Calculated properties

formula  space group  theory  result
NaBa3NbO6  R-3c  r²SCAN  square root of the c-axis mean-square displacement (MSD) of Na at 298 K 0.087 Å; rms displacement of Na perpendicular to c at 298 K 0.118 Å; square root of the c-axis mean-square displacement (MSD) of Ba at 298 K 0.085 Å; rms displacement of Ba perpendicular to c at 298 K 0.086 Å; square root of the c-axis mean-square displacement (MSD) of Nb at 298 K 0.068 Å; rms displacement of Nb perpendicular to c at 298 K 0.067 Å
Ca2O3V  Immm, no. 71  r2SCAN+U  u_rms(Ca) along a at 298 K 0.065 Å; rms vibrational amplitude of Ca in the b direction at 298 K 0.066 Å; square root of the c-axis mean-square displacement (MSD) of Ca at 298 K 0.068 Å; u_rms(V) along a at 298 K 0.064 Å; rms vibrational amplitude of V in the b direction at 298 K 0.071 Å; square root of the c-axis mean-square displacement (MSD) of V at 298 K 0.062 Å
β-zinc tetraborate  -  r²SCAN  u_rms(Zn) along a at 298 K 0.067 Å; rms vibrational amplitude of Zn in the b direction at 298 K 0.069 Å; square root of the c-axis mean-square displacement (MSD) of Zn at 298 K 0.061 Å; u_rms(B) along a at 298 K 0.057 Å; rms vibrational amplitude of B in the b direction at 298 K 0.057 Å; square root of the c-axis mean-square displacement (MSD) of B at 298 K 0.057 Å
Au3BiO6  C2/m, no. 12  r²SCAN  u_rms(O) along a at 298 K 0.110 Å; rms vibrational amplitude of O in the b direction at 298 K 0.082 Å; square root of the c-axis mean-square displacement (MSD) of O at 298 K 0.130 Å
EuFe2P2  I4/mmm  r²SCAN  square root of the c-axis mean-square displacement (MSD) of Eu at 298 K 0.093 Å; rms displacement of Eu perpendicular to c at 298 K 0.087 Å; square root of the c-axis mean-square displacement (MSD) of Fe at 298 K 0.091 Å; rms displacement of Fe perpendicular to c at 298 K 0.071 Å; square root of the c-axis mean-square displacement (MSD) of P at 298 K 0.091 Å; rms displacement of P perpendicular to c at 298 K 0.078 Å
La4Ti3O12  R-3  r²SCAN  square root of the c-axis mean-square displacement (MSD) of La at 298 K 0.081 Å; rms displacement of La perpendicular to c at 298 K 0.076 Å; square root of the c-axis mean-square displacement (MSD) of Ti at 298 K 0.063 Å; rms displacement of Ti perpendicular to c at 298 K 0.062 Å; square root of the c-axis mean-square displacement (MSD) of O at 298 K 0.094 Å; rms displacement of O perpendicular to c at 298 K 0.087 Å
MgGa2Se4  I-4  r2SCAN+rVV10  square root of the c-axis mean-square displacement (MSD) of Mg at 298 K 0.129 Å; rms displacement of Mg perpendicular to c at 298 K 0.113 Å; square root of the c-axis mean-square displacement (MSD) of Ga at 298 K 0.101 Å; rms displacement of Ga perpendicular to c at 298 K 0.108 Å; square root of the c-axis mean-square displacement (MSD) of Se at 298 K 0.107 Å; rms displacement of Se perpendicular to c at 298 K 0.106 Å
PtSe4Sn  P2/m, no. 10  r2SCAN+rVV10  u_rms(Se) along a at 298 K 0.088 Å; rms vibrational amplitude of Se in the b direction at 298 K 0.087 Å; square root of the c-axis mean-square displacement (MSD) of Se at 298 K 0.111 Å
Bi2FeInO6  R3, no. 146  r2SCAN+U  square root of the c-axis mean-square displacement (MSD) of O at 298 K 0.095 Å; rms displacement of O perpendicular to c at 298 K 0.093 Å
La2WN4  Fddd  r²SCAN  u_rms(La) along a at 298 K 0.083 Å; rms vibrational amplitude of La in the b direction at 298 K 0.085 Å; square root of the c-axis mean-square displacement (MSD) of La at 298 K 0.078 Å; u_rms(W) along a at 298 K 0.067 Å; rms vibrational amplitude of W in the b direction at 298 K 0.075 Å; square root of the c-axis mean-square displacement (MSD) of W at 298 K 0.068 Å
LaO6RhSr3  R-3c, no. 167  r²SCAN  square root of the c-axis mean-square displacement (MSD) of Sr at 298 K 0.078 Å; rms displacement of Sr perpendicular to c at 298 K 0.079 Å; square root of the c-axis mean-square displacement (MSD) of La at 298 K 0.059 Å; rms displacement of La perpendicular to c at 298 K 0.077 Å; square root of the c-axis mean-square displacement (MSD) of Rh at 298 K 0.055 Å; rms displacement of Rh perpendicular to c at 298 K 0.061 Å
ordered AlSb0.5P0.5  I-42d, no. 122  r2SCAN+rVV10  square root of the c-axis mean-square displacement (MSD) of Al at 298 K 0.094 Å; rms displacement of Al perpendicular to c at 298 K 0.094 Å; square root of the c-axis mean-square displacement (MSD) of Sb at 298 K 0.091 Å; rms displacement of Sb perpendicular to c at 298 K 0.088 Å; square root of the c-axis mean-square displacement (MSD) of P at 298 K 0.085 Å; rms displacement of P perpendicular to c at 298 K 0.088 Å
CaFe2NP  Cmcm, no. 63  r²SCAN  u_rms(Ca) along a at 298 K 0.070 Å; rms vibrational amplitude of Ca in the b direction at 298 K 0.072 Å; square root of the c-axis mean-square displacement (MSD) of Ca at 298 K 0.071 Å; u_rms(Fe) along a at 298 K 0.075 Å; rms vibrational amplitude of Fe in the b direction at 298 K 0.061 Å; square root of the c-axis mean-square displacement (MSD) of Fe at 298 K 0.063 Å
CdGaSm  P-62m, no. 189  r²SCAN  square root of the c-axis mean-square displacement (MSD) of Sm at 298 K 0.082 Å; rms displacement of Sm perpendicular to c at 298 K 0.084 Å; square root of the c-axis mean-square displacement (MSD) of Cd at 298 K 0.100 Å; rms displacement of Cd perpendicular to c at 298 K 0.092 Å; square root of the c-axis mean-square displacement (MSD) of Ga at 298 K 0.087 Å; rms displacement of Ga perpendicular to c at 298 K 0.089 Å
RbF·H2O  Pnma, no. 62  r²SCAN  u_rms(Rb) along a at 298 K 0.159 Å; rms vibrational amplitude of Rb in the b direction at 298 K 0.171 Å; square root of the c-axis mean-square displacement (MSD) of Rb at 298 K 0.154 Å; u_rms(O) along a at 298 K 0.240 Å; rms vibrational amplitude of O in the b direction at 298 K 0.176 Å; square root of the c-axis mean-square displacement (MSD) of O at 298 K 0.206 Å
EuS3Zr  Pnma, no. 62  r²SCAN  u_rms(Eu) along a at 298 K 0.092 Å; rms vibrational amplitude of Eu in the b direction at 298 K 0.119 Å; square root of the c-axis mean-square displacement (MSD) of Eu at 298 K 0.117 Å; u_rms(Zr) along a at 298 K 0.082 Å; rms vibrational amplitude of Zr in the b direction at 298 K 0.083 Å; square root of the c-axis mean-square displacement (MSD) of Zr at 298 K 0.089 Å
AsTeY  Pnma, no. 62  r2SCAN+rVV10  u_rms(Te) along a at 298 K 0.081 Å; rms vibrational amplitude of Te in the b direction at 298 K 0.076 Å; square root of the c-axis mean-square displacement (MSD) of Te at 298 K 0.082 Å
InGaIrO6  P-31c  r²SCAN  square root of the c-axis mean-square displacement (MSD) of O at 298 K 0.079 Å; rms displacement of O perpendicular to c at 298 K 0.072 Å
LaVO4  P21/c  r²SCAN  u_rms(La) along a at 298 K 0.080 Å; rms vibrational amplitude of La in the b direction at 298 K 0.076 Å; square root of the c-axis mean-square displacement (MSD) of La at 298 K 0.079 Å; u_rms(V) along a at 298 K 0.068 Å; rms vibrational amplitude of V in the b direction at 298 K 0.074 Å; square root of the c-axis mean-square displacement (MSD) of V at 298 K 0.074 Å
AsNiRh  P4/nmm, no. 129  r²SCAN  square root of the c-axis mean-square displacement (MSD) of Ni at 298 K 0.078 Å; rms displacement of Ni perpendicular to c at 298 K 0.070 Å; square root of the c-axis mean-square displacement (MSD) of Rh at 298 K 0.064 Å; rms displacement of Rh perpendicular to c at 298 K 0.081 Å; square root of the c-axis mean-square displacement (MSD) of As at 298 K 0.059 Å; rms displacement of As perpendicular to c at 298 K 0.071 Å
EuK3O8V2  P2_1/m, no. 11  r²SCAN  u_rms(K) along a at 298 K 0.115 Å; rms vibrational amplitude of K in the b direction at 298 K 0.165 Å; square root of the c-axis mean-square displacement (MSD) of K at 298 K 0.134 Å; u_rms(Eu) along a at 298 K 0.097 Å; rms vibrational amplitude of Eu in the b direction at 298 K 0.090 Å; square root of the c-axis mean-square displacement (MSD) of Eu at 298 K 0.084 Å
CoCuO4Pd  Imma, no. 74  r2SCAN+U  u_rms(Pd) along a at 298 K 0.055 Å; rms vibrational amplitude of Pd in the b direction at 298 K 0.051 Å; square root of the c-axis mean-square displacement (MSD) of Pd at 298 K 0.053 Å; u_rms(O) along a at 298 K 0.067 Å; rms vibrational amplitude of O in the b direction at 298 K 0.067 Å; square root of the c-axis mean-square displacement (MSD) of O at 298 K 0.067 Å
TlCu(CO3)(OH)  P63/m  r2SCAN+rVV10  square root of the c-axis mean-square displacement (MSD) of Tl at 298 K 0.158 Å; rms displacement of Tl perpendicular to c at 298 K 0.133 Å; square root of the c-axis mean-square displacement (MSD) of Cu at 298 K 0.094 Å; rms displacement of Cu perpendicular to c at 298 K 0.120 Å; square root of the c-axis mean-square displacement (MSD) of H at 298 K 0.225 Å; rms displacement of H perpendicular to c at 298 K 0.185 Å
InAlN2  Pna21  r²SCAN  u_rms(In) along a at 298 K 0.064 Å; rms vibrational amplitude of In in the b direction at 298 K 0.064 Å; square root of the c-axis mean-square displacement (MSD) of In at 298 K 0.066 Å; u_rms(Al) along a at 298 K 0.060 Å; rms vibrational amplitude of Al in the b direction at 298 K 0.059 Å; square root of the c-axis mean-square displacement (MSD) of Al at 298 K 0.061 Å
SrCo2O4  P21/m  r2SCAN+U  u_rms(Sr) along a at 298 K 0.069 Å; rms vibrational amplitude of Sr in the b direction at 298 K 0.066 Å; square root of the c-axis mean-square displacement (MSD) of Sr at 298 K 0.062 Å; u_rms(Co) along a at 298 K 0.047 Å; rms vibrational amplitude of Co in the b direction at 298 K 0.050 Å; square root of the c-axis mean-square displacement (MSD) of Co at 298 K 0.052 Å
FeLaO6SnSr  Pc, no. 7  r2SCAN+U  u_rms(O) along a at 298 K 0.082 Å; rms vibrational amplitude of O in the b direction at 298 K 0.087 Å; square root of the c-axis mean-square displacement (MSD) of O at 298 K 0.084 Å
Li3Sb2Sm  P-3m1, no. 164  r²SCAN  square root of the c-axis mean-square displacement (MSD) of Li at 298 K 0.153 Å; rms displacement of Li perpendicular to c at 298 K 0.138 Å; square root of the c-axis mean-square displacement (MSD) of Sm at 298 K 0.087 Å; rms displacement of Sm perpendicular to c at 298 K 0.093 Å; square root of the c-axis mean-square displacement (MSD) of Sb at 298 K 0.093 Å; rms displacement of Sb perpendicular to c at 298 K 0.088 Å
BaMnPr2S5  I4/mcm, no. 140  r²SCAN  square root of the c-axis mean-square displacement (MSD) of S at 298 K 0.108 Å; rms displacement of S perpendicular to c at 298 K 0.107 Å
AgCuPO4  I-4  r²SCAN  square root of the c-axis mean-square displacement (MSD) of O at 298 K 0.132 Å; rms displacement of O perpendicular to c at 298 K 0.095 Å
AlAs2NaRb2  Ibam, no. 72  r2SCAN+rVV10  u_rms(Rb) along a at 298 K 0.152 Å; rms vibrational amplitude of Rb in the b direction at 298 K 0.141 Å; square root of the c-axis mean-square displacement (MSD) of Rb at 298 K 0.147 Å; u_rms(Na) along a at 298 K 0.123 Å; rms vibrational amplitude of Na in the b direction at 298 K 0.150 Å; square root of the c-axis mean-square displacement (MSD) of Na at 298 K 0.125 Å
CuO14S2Te2Y2  P-1, no. 2  r²SCAN  u_rms(O) along a at 298 K 0.105 Å; rms vibrational amplitude of O in the b direction at 298 K 0.105 Å; square root of the c-axis mean-square displacement (MSD) of O at 298 K 0.105 Å
Ca2BiInO6  P21/c  r²SCAN  u_rms(In) along a at 298 K 0.066 Å; rms vibrational amplitude of In in the b direction at 298 K 0.062 Å; square root of the c-axis mean-square displacement (MSD) of In at 298 K 0.063 Å; u_rms(O) along a at 298 K 0.091 Å; rms vibrational amplitude of O in the b direction at 298 K 0.090 Å; square root of the c-axis mean-square displacement (MSD) of O at 298 K 0.098 Å